First-principles data

r2SCAN+rVV10 run on a shorted capacitor of wurtzite Al0.75Sc0.25N (0001) between Mo(110) electrodes, 8 cation planes thick, ordered alloy with zigzag chains of the rarer cation, bcc Mo strained to fit the film, abrupt single-domain model, at the interface that the polarization points toward (remark: not checked against measurements; the electrode is strained by up to 6.3%) finished: N_contacts/A for N(film)–Mo(electrode) = 1.4 per nm², min. contact length (film N to electrode Mo) = 2.56 angstrom, interatomic distance averaged over N(film)···Mo(electrode) contacts = 2.56 angstrom, N_contacts/A for Al(film)–Mo(electrode) = 18.1 per nm², min. contact length (film Al to electrode Mo) = 2.80 angstrom, interatomic distance averaged over Al(film)···Mo(electrode) contacts = 2.97 angstrom